When a neutral In interstitial in Ca5In2 (C2/c) (28-atom cell, In-rich) is calculated with DFT (PBEsol), the formation energy is -0.41 eV.
When the point defect S$_\text{Cd}$[0] in Pb$_2$CdSSe$_2$ (I4mm) (vs. pure elements, 30 atoms/cell) is calculated with DFT (PBEsol), the formation energy is 2.26 eV.
We ran r2SCAN meta-GGA on the point defect Cu$_\text{S}$[0] in CaCu$_3$S$_3$ (R-3) (vs. pure elements, 28 atoms/cell) and found that its formation energy is 3.04 eV.
When the point defect Zn$_\text{Ir}$[0] in Ir$_2$AuZn$_3$ (Cmmm) (vs. pure elements, 24 atoms/cell) is calculated with HSE06 hybrid DFT (remark: doubtful: it includes the strain energy of another functional's geometry), the formation energy is 0.66 eV.